First-principles data

* cubic AlBr6Ca in Fm-3m, cubic: r²SCAN+D4 (remark: doubtful: it includes the strain energy of another functional's geometry) formation energy per atom -1.44 eV atom⁻¹
* BaFeSeO6 in P312: mBEEF formation energy per atom -1.70 eV atom⁻¹
* orthorhombic Co3IrMo4 in Pmm2, orthorhombic: PET-OMat-S (machine-learned potential) formation energy per atom -0.05 eV atom⁻¹
* trigonal Al3Co2 in P-3m1, trigonal: RPA@r²SCAN formation energy per atom -0.36 eV atom⁻¹
* HfZrMo2Si2 in Pmn21: vdW-DF-cx (remark: doubtful: it includes the strain energy of another functional's geometry) formation energy per atom -0.73 eV atom⁻¹
* SrBaAs in I4/mmm: DFT (r2SCAN) formation energy per atom -1.02 eV atom⁻¹
* rhombohedral As2Sb6Sc3Y5 in R-3m, rhombohedral: PET-OMAD-S+D3(BJ) (machine-learned potential) formation energy per atom -1.20 eV atom⁻¹
* orthorhombic Ca2FeP2Ru3Si2 in Ima2, orthorhombic: mBEEF (remark: doubtful: it includes the strain energy of another functional's geometry) formation energy per atom -0.75 eV atom⁻¹
* SiSTe in P2/m: DFT (r2SCAN) (remark: doubtful: it includes the strain energy of another functional's geometry) formation energy per atom -0.20 eV atom⁻¹
* PbCa2NP in P4/mmm: rSCAN (remark: doubtful: it includes the strain energy of another functional's geometry) formation energy per atom -0.63 eV atom⁻¹
* rhombohedral Al2In3P5 in R3m, rhombohedral: PET-OMat-S (machine-learned potential) formation energy per atom -0.36 eV atom⁻¹
* orthorhombic Co2MnNi4Pd in Pmmm, orthorhombic: OFR2 (remark: doubtful: it includes the strain energy of another functional's geometry) formation energy per atom 0.01 eV atom⁻¹
* NiNb2O6 in P42/mnm: DFT (r2SCAN) formation energy per atom -2.58 eV atom⁻¹
* triclinic AgCNO in P-1, triclinic: rev-vdW-DF2 formation energy per atom 0.33 eV atom⁻¹
* NaLi2AgI4 in Aem2: DFT (PBEsol) formation energy per atom -1.10 eV atom⁻¹
* tetragonal Au2LaSi2 in P4/nmm, tetragonal: PET-OMat-S (machine-learned potential) formation energy per atom -0.66 eV atom⁻¹
* tetragonal Ac2HfN2S2 in I4/mmm, tetragonal: SevenNet-0 (machine-learned potential) formation energy per atom -1.96 eV atom⁻¹
* monoclinic F12Li2OsRu in C2, monoclinic: DFT (PBEsol) (remark: doubtful: a missing or small moment may come from starting with too little spin, or none) formation energy per atom -1.98 eV atom⁻¹
* C4H8N2Se4 in C2/m: HSE06+D3(BJ) formation energy per atom 0.09 eV atom⁻¹
* orthorhombic Fe7Pd in Pmmm, orthorhombic: DFT (PBEsol) formation energy per atom 0.07 eV atom⁻¹
* monoclinic Ga8Se3Te5 in Pm, monoclinic, Pm order with 19% unlike pairs: r²SCAN+D3(BJ) formation energy per atom -0.49 eV atom⁻¹
* trigonal Sr2CN2H2 in P-3m1, trigonal: PET-OMat-S (machine-learned potential) formation energy per atom -0.77 eV atom⁻¹
* tetragonal AlCoMn in I4mm, tetragonal: AM05 (remark: doubtful: it includes the strain energy of another functional's geometry) formation energy per atom -0.22 eV atom⁻¹
* orthorhombic Au2CdS4Si in Pmn21, orthorhombic: SCAN (remark: doubtful: it includes the strain energy of another functional's geometry) formation energy per atom -0.43 eV atom⁻¹
* triclinic C20H28O4 in P-1, triclinic: TM (remark: doubtful: it includes the strain energy of another functional's geometry) formation energy per atom -0.20 eV atom⁻¹
* monoclinic Ba2CaWO6 (barium calcium tungsten oxide) in C2/m, monoclinic: WC (remark: doubtful: it includes the strain energy of another functional's geometry) formation energy per atom -2.88 eV atom⁻¹
* HgMoO4 in C2/c: vdW-DF (remark: doubtful: it includes the strain energy of another functional's geometry) formation energy per atom -1.78 eV atom⁻¹
* orthorhombic Co7Fe in Cmmm, orthorhombic: PET-OMat-S (machine-learned potential) formation energy per atom 0.01 eV atom⁻¹
* trigonal CsMoO6Te in P312, trigonal: DFT-LDA (remark: doubtful: it includes the strain energy of another functional's geometry) formation energy per atom -1.91 eV atom⁻¹
* anatase-type zirconium(IV) oxide in I41/amd, tetragonal: DFT (r2SCAN) formation energy per atom -3.76 eV atom⁻¹; vs measured: ZrO2 (phase not stated): formation enthalpy -1101.3 kJ/mol, or -3.8047 eV/atom (298 K)
* TaIr2 in Fd-3m: DFT (PBEsol) formation energy per atom -0.21 eV atom⁻¹
* tetragonal AgBaFTe in P4/nmm, tetragonal: DFT (PBEsol) formation energy per atom -2.00 eV atom⁻¹